Computed values

Compound & Symmetry & Case & Theory & Remark & Result \\
\hline
SiH$_4$* → SiH$_3$* + H* on Ru(10$\bar{1}$5) already carrying 8.9 × 10¹⁴ O adatoms/cm² & - & 1.35 nm² cell & optB88-vdW//rev-vdW-DF2 & the same calculation in rev-vdW-DF2 missed its lab check on clean surfaces' barriers; the layer rearranges into a higher form than its reference, and a lower one may exist; it may split as it lands; the search may have missed a lower arrangement of the layer; the saddle is mainly another motion than the bond's breaking & activation energy (E$_a$) relative to the adsorbed reactant state 0.10 eV \\
Ge(100)-(2×1), with one H on each dimer atom & - & etch step (*Ge)2(*GeH)Ge(OH) + HF(g) → (*Ge)(*GeH)GeF(OH) + *GeH (HF breaking the Ge-Ge back bond), 1.28 nm² cell & transition-state theory on r2SCAN+rVV10 & this method missed its lab check on barriers & log10 of the reaction rate per free site in s⁻¹ from the gas phase at 1 Torr and 250 °C -8.0; log10 of the reaction rate per free site in s⁻¹ from the gas phase at 1 Torr and 600 °C -3.8; log10 k (k in s⁻¹, reaction from the adsorbed state, 25 °C) -16.4; log10 k (k in s⁻¹, reaction from the adsorbed state, 250 °C) -4.1; log10 k (k in s⁻¹, reaction from the adsorbed state, 600 °C) 2.5 \\
Ir(Me-amd)(CO)$_2$ + OH → Ir(CH$_3$NC(CH$_2$)NCH$_3$)(CO)$_2$ + H$_2$O in the gas phase & - & Me-amd: N,N'-dimethylacetamidinate & ωB97M-V//ωB97X-D3(BJ) & this method missed its lab check on transition metals' reaction enthalpies & ΔH$_{rxn}$ at 298 K -86.8 kJ/mol; ΔG$_r$ at 1 bar and 100 °C -88.2 kJ/mol; ΔG$_r$ at 1 bar and 200 °C -89.1 kJ/mol; ΔG$_r$ at 1 bar and 300 °C -90.2 kJ/mol; ΔG$_r$ at 1 bar and 400 °C -91.3 kJ/mol \\
amorphous In-Zn-O with In:Zn = 1:5 & - & O atom (bonded to 1 In and 3 Zn; 3.15 Å from the defect) at interstitial H (charge -1; as a hydroxyl; nearest metals Zn at 2.3 Å, Zn at 2.5 Å, Zn at 2.5 Å, Zn at 2.5 Å and In at 2.8 Å) & HSE06 on r2SCAN geometries & such values missed their lab check; a learned potential made the glass; it may ionize in a larger cell; metals trap two of the electrons, and in HSE06 such forms are almost never as stable as charge +1; includes a lasting rearrangement of the glass & ¹⁷O quadrupolar coupling constant C_Q 1.36 MHz \\
reaction Rh(cod)(Cp)* → Rh(cyclo[CCHCHCHCH])(cod)* + H* on Rh(211) precovered with 1.1 (Cp) per nm² & - & 1.78 nm² cell, cod: 1,5-cyclooctadiene & RPBE//rev-vdW-DF2 & an adsorbate's ring lies on the surface, and has nearly left its metal; the reactant is unbound in this method, so this means little & activation energy (E$_a$) relative to the adsorbed reactant state 0.47 eV \\
AlAs & - & silicon–vacancy defect pair (Si$_{Al}$–V$_{Al}$), in its lowest form at each charge & HSE06 & not checked against measurements & (1−/2−) defect level above the top of the valence band 1.11 eV; pressure coefficient of the energy separation from the VBM up to the (-1/-2) level -7 meV/GPa; pressure coefficient of the depth of the (-1/-2) charge transition level below the conduction band edge -15 meV/GPa \\
MgZnO$_2$(Pmc21):In_Mg 12.5%, 2.6×10²¹ cm⁻³ & - & ordered alloy, periodic array of neutral dopants, at the undoped r2SCAN lattice, no spin-orbit coupling & r²SCAN & not checked against measurements & height of the Fermi level above the conduction band bottom in the undoped crystal with the same free-electron density and a uniform neutralising background 1.576 eV \\
amorphous Al$_2$O$_3$ with 7.2 OH/nm² & - & band of the bend of OH bonded to Al (mixed with the Al-O stretch of OH bonded to Al; motion of the slab's own bonds; the higher in wavenumber of 2 such; one mode per cell) at the reacting site before the step O-H* + HfCl4 → O-HfCl3* + HCl, 1.1 nm² cell & rev-vdW-DF2 & such values missed their lab check in r2SCAN+rVV10; one small patch, and a learned potential made the glass; other bonds also changed, which the equation doesn't show & wave number (harmonic) 727 cm^-1 \\
α-cristobalite SiO2(101) with 4.9 single silanols per nm² & - & band of the antisymmetric N-C stretch of CH3 bonded to N (mixed with the rock of CH3 bonded to N; the lower in wavenumber of 2 such; one mode per cell) at the reacting site after the step O-HfCl3* + Me2NNH2 → O-HfCl2(NHNMe2)* + HCl (earlier: HfCl4 binds at O-H and loses Cl as HCl), 1.6 nm² cell & PBEsol & such values missed their lab check in r2SCAN+rVV10; the product may have lower forms & wave number (harmonic) 987 cm^-1 \\
Al-doped antipolar orthorhombic Pbca ZrO$_2$ with 12.5% Al on the cation sites and 3.12% charge-compensating O vacancies on the O sites & - & clamped to the polar phase's (001) plane at 0% biaxial strain, in its own lowest orientation, one quasi-random Zr28Al4O62 cell & r2SCAN+rVV10 & - & mean atomic charge of Al from Bader analysis 2.59 e; mean atomic charge of Zr from Bader analysis 2.68 e; mean atomic charge of O from Bader analysis -1.38 e \\
interstitial Sc in organosilicate glass (SiCOH), CH3/Si = 1/3 & - & charge +1, mean over cells & HSE06 on r2SCAN geometries & not checked against measurements; the glass is a bond-switching model; a saddle is unconfirmed; an electronic state is unsure & activation barrier for moving 10 Å from the ground-state site 2.88 eV \\
ordered Ga$_{0.75}$Al$_{0.25}$P & No. 215 & substitutional germanium impurity at the phosphorus site, an ordered alloy, in the growth that favours it most, with chemical potentials relative to the elements of 0 eV for Ge and -1.05 eV for P & r2SCAN with HSE06 band edges & not checked against measurements & formation energy at the VBM for charge state +1 0.97 eV; formation energy at the VBM for charge state 0 1.18 eV; formation energy at the VBM for charge state -1 1.72 eV; formation energy with the Fermi level at midgap 0.57 eV \\
(111) face of bare palladium & - & ordered monolayer of the carboxylic acid C11H5F17O2 (R-COOH → RCOO* + ½ H2, R = 1H,1H,2H,2H-perfluorodecyl), 3.81 molecules per nm², 1 per cell & rev-vdW-DF2 & not checked against measurements; r2SCAN+rVV10's magnetism here may be an artefact & reaction energy per molecule relative to the uncoated surface and gas-phase molecules (negative = favorable) -0.84 eV; area-normalized reaction energy with respect to the uncoated substrate and the vapor (negative values favorable) -3.2 eV/nm²; work function of the surface without the monolayer 5.60 eV \\
Ti & No. 194 & P$_{i}$ migration, in the fastest direction, within the (001) plane, under 1 bar of P2, as if the solution stayed dilute and no compound formed & RPBE + harmonic transition-state theory on rescaled r2SCAN geometries and vibrations & not checked against measurements; reaching this path from the most stable site may cost more; beyond the dilute limit, so only a formal value & log₁₀ of the permeability Φ (atoms m⁻¹ s⁻¹) at 100 °C 29.2; log₁₀ of the permeability Φ (atoms m⁻¹ s⁻¹) at 400 °C 24.3; log₁₀ of the permeability Φ (atoms m⁻¹ s⁻¹) at 800 °C 22.1 \\
clean In$_2$O$_3$(111) (bixbyite, space group Ia-3) & - & surface In atom (bonded to 5 O, and to Cl of the adsorbate; 1.1 Å below the adsorbate-free surface's top heavy atom; one of 3 alike) beside reacted HfCl4 (split into Cl3Hf (on In and O) and Cl (on In)), coverage 0.56 per nm² & PBEsol ΔSCF on r2SCAN+rVV10 geometries & its lab check passed, but had no case like this; its calibration, in a metal, may not carry over; other products may be lower & BE(In 3d5/2) relative to E$_{vac}$ of the surface prior to adsorption (single-line experimental calibration) 449.73 eV \\
amorphous Ga-Zn-O with Ga:Zn = 2:1 & - & Ga atom (bonded to 4 O; 2.47 Å from the defect) at interstitial H (charge -1; as a hydroxyl; nearest metals Ga at 2.5 Å, Zn at 2.5 Å, Zn at 2.5 Å, Ga at 3.0 Å and Ga at 3.0 Å) & LAK on r2SCAN geometries & such values missed their lab check; a learned potential made the glass; metals trap two of the electrons; includes a lasting rearrangement of the glass; the sign means little, as η is near 1 & ⁷¹Ga quadrupolar coupling constant C_Q -13.7 MHz \\
restructured fluorinated (10$\bar{1}$0)-oriented wurtzite ZnO surface with F, after exchanging 4.5 × 10¹⁴ O atoms/cm² for 2 F apiece & - & 1.34 nm² cell & r2SCAN+rVV10 & a rebuilt layer, which a real surface needn't reach & mean q$_{Bader}$ of added F (bound to 3 Zn, at least one of them > 0.6 Å above the F) -0.78 e; average distance between added F and its bonded Zn neighbors (3 in all, at least one more than 0.6 Å above it) 2.076 Å \\
low-density amorphous structure of InGaZnO$_4$ at 5.24 grams per cubic centimetre & - & O atom (of a hydroxyl; neighbours In at 2.13 Å (which has 5 O), In at 2.19 Å (6 O); H at 0.987 Å; 0.99 Å from the defect) at interstitial H (charge +1; as a hydroxyl; nearest metals In at 2.6 Å, In at 2.6 Å, In at 2.9 Å, Ga at 3.1 Å and In at 3.1 Å), 1 eV broadening, energy scale calibrated to ZnO's measured peak & r2SCAN with half a core hole & such values missed their lab check; a learned potential made the glass & O K-edge absorption threshold (taken at a cross-section of 0.25 Mb) 532.91 eV; O K-edge XAS centroid (528–548 eV) 539.92 eV; position of the 1st of 2 absorption peaks at the O K edge 535.6 eV; photon energy of O K-edge absorption peak 2 of 2 540.0 eV \\
Cu & No. 225 & Pb impurity on the (111) surface, unreconstructed, with the A step (close-packed, with a square microfacet), on the vicinal (557) surface with terraces 12.4 Å wide, one Pb per 7.6 Å of step, with Pb as an adatom on the terrace, in an hcp hollow & PBEsol & - & Δz above the unrelaxed top layer of the terrace 2.15 Å; minimum Pb-Cu distance 2.65 Å \\
WSi$_2$ & No. 139 & Os dissolved, rich limits set by the pure elements or spontaneous vacancies, ignoring other compounds & r²SCAN & not checked against measurements; may not be converged with the cell's size; this route is in doubt & equilibrium interstitial diffusion activation energy Q in the W-rich limit, measured from its lowest-energy site 8.57 eV; equilibrium interstitial diffusion activation energy Q in the Si-rich limit, measured from its lowest-energy site 9.50 eV \\
GaAs & - & gallium–gallium defect pair (Ga$_{As}$–Ga$_{As}$), charge +1, spin 1/2, about Cs symmetry & HSE06 & the ground state is unsure & N↑ − N↓ summed over all As atoms 0.39 electrons; N↑ − N↓ summed over all Ga atoms 0.61 electrons \\
unsupported (111) nanosheet comprising 6 cationic layers of orthorhombic Pca21-ZrO$_2$ & - & polar axis c, 1×2 cell, with 2 × (OH⁻ added on the positive face and H⁺ added on the negative face), doped with 2 La for Zr and 1 O vacancy per 92 Å² cell, dopants in the outermost cation layer at the polarization's negative face & PBEsol on r2SCAN+rVV10 geometries & not checked against measurements; includes a lasting rearrangement of the host; sensitive to the arrangement of H & E$_{vac}$ offset change vs. undoped film (P+ face minus P− face) 0.55 eV \\
W_In near the a-HfO$_2$/a-In$_3$GaZn$_2$O$_8$ interface & - & 0.7 Å into the amorphous In3GaZn2O8 from interface 2, at a site bonded to 6 O & HSE06 & one site in one model; this method missed its lab check & isotropic part of the 183W hyperfine tensor at the atom with the largest spin, charge state +2 -46.2 MHz \\
amorphous In-Zn-O with In:Zn = 2:1 & - & O atom (bonded to 2 In and 2 Zn; to 3 In and 2 Zn without the defect; 3.63 Å from the defect) at an O vacancy holding one H (charge -1; as H on metal; the missing O was bonded to 3 In; nearest metals In at 1.8 Å, In at 2.1 Å, In at 2.7 Å, In at 3.5 Å and In at 3.6 Å) & HSE06 on r2SCAN geometries & such values missed their lab check; a learned potential made the glass; it may ionize in a larger cell; metals trap two of the electrons, and in HSE06 such forms are almost never as stable as charge +1; the sign means little, as η is near 1 & ¹⁷O quadrupolar coupling constant C_Q 2.23 MHz \\
amorphous In-Ga-O with In:Ga = 1:1 & - & O atom (neighbours Ga at 1.86 Å (which has 4 O), Ga at 1.90 Å (5 O), In at 2.10 Å (6 O)), defect-free, quenched sample 7, 1 eV broadening, energy scale calibrated to ZnO's measured peak & r2SCAN with half a core hole & such values missed their lab check; a learned potential made the glass & O K-edge absorption threshold (taken at a cross-section of 0.25 Mb) 532.50 eV; O K-edge XAS centroid (528–548 eV) 539.42 eV; position of the 1st of 2 absorption peaks at the O K edge 534.5 eV; photon energy of O K-edge absorption peak 2 of 2 539.0 eV \\
near-interfacial O vacancy in the HfO$_2$/InP(001) heterostructure (In-terminated substrate) & - & 0.3 Å into the amorphous HfO2 from interface 1, the upper cation-terminated (001) face of InP against HfO2, at a site bonded to 1 Hf + 2 In & HISS & one site in one model; one charge is only metastable; includes a wider rearrangement of the stack; not converged with the cell's size; a lower structure may be missing; the same calculation in HSE06 missed its lab check & (+2/+1) charge transition level above the VBM of InP 2.14 eV \\
reaction Mo(CH2CHCH2)Cp(CO)2* → Mo(CH2CHCH)Cp(CO)2* + H* on Mo(110) precovered with 9.1 CO per nm² & - & 1.75 nm² cell & RPBE//rev-vdW-DF2 & - & change in apparent activation energy relative to the clean surface, both measured from the gas phase 3.26 eV \\
gaseous SiF3(NHMe) & - & name: trifluoro(methylamino)silane & G0W0@ωB97X-D3(BJ)//ωB97X-D3(BJ) & - & vertical ionization energy from occupied level 7 (counted from the HOMO, degenerate levels as one) 16.9 eV; vertical ionization energy from occupied level 8 (counted from the HOMO, degenerate levels as one) 18.1 eV; vertical ionization energy from occupied level 9 (counted from the HOMO, degenerate levels as one) 18.3 eV \\
monoclinic HfO$_2$ & No. 14 & calcium–hydrogen defect pair (Ca$_{Hf}$–H$_{i}$), net spin 0 μB at charge +1 and 1 μB at charge 0, in a metastable form at charge 0 & DD-r2SCAN & one charge is never the lowest (negative U); the carrier changes its orbital on the way; one vibration describes it poorly; the host also self-traps holes; from an extrapolated curve; such barriers missed their lab check, and real ones can be far lower & Marcus barrier for hole capture in charge state 0 0.42 eV \\
Si(110) with a single hydrogen atom chemisorbed on each first-layer silicon atom & - & etch step Cl2(g) → Cl (on the site's neighbour Si) + Cl (on the site's own Si), with the surface's Si-Si parted (the first reaction of Cl2 near the Si-Si back bond of (*Si)(*SiH)2SiH), 1.25 nm² cell & transition-state theory on rev-vdW-DF2//r2SCAN+rVV10 & r2SCAN+rVV10 missed its lab check on barriers; another bond may react more easily & log10 of the reaction rate per free site in s⁻¹ from the gas phase at 1 Torr and 25 °C -2.0; log10 of the reaction rate per free site in s⁻¹ from the gas phase at 1 Torr and 250 °C 0.1; log10 of the reaction rate per free site in s⁻¹ from the gas phase at 1 Torr and 600 °C 1.4; log10 k (k in s⁻¹, reaction from the adsorbed state, 25 °C) 4.1; log10 k (k in s⁻¹, reaction from the adsorbed state, 250 °C) 7.6; log10 k (k in s⁻¹, reaction from the adsorbed state, 600 °C) 9.5 \\
otherwise clean InP(110) surface & - & reaction Ga(C2H5)2* → GaC2H5* + H* + C2H4(g) (β-hydride elimination; the group's β H atom goes to a surface In atom that is bonded to its site) at two bonded surface atoms (In-H and P-Ga(C2H5)2), 1.47 nm² cell & r2SCAN+rVV10 & not checked against measurements & activation barrier from the start of the path 1.74 eV; activation energy of the reverse reaction starting from the adsorbed products 0.11 eV; E$_a$,overall incl. desorption (largest energy increase from any state to a later one) 1.98 eV \\
a regular La-O bond near the interface of amorphous La2O3 on amorphous HfO2 & - & 0.9 Å into the amorphous HfO2 from interface 1, total charge 0, reaction: La-O + H2 → La-H + H-O & r2SCAN+rVV10 & one path at one site in one model; the H2 is bound to the site; not checked against measurements & activation barrier in the forward direction 0.45 eV; activation energy of the reverse reaction 0.29 eV; reaction energy 0.16 eV \\